Computed values

crystal; symmetry; theory; density ρ [g cm⁻³]; E_compound − E_competing phases [meV atom⁻¹]; cohesive energy [eV atom⁻¹]; DOS at the Fermi level [per eV per atom]
GaSc5S4; I4/m, tetragonal; DFT (r2SCAN); 3.82; 17; 5.29; 0.34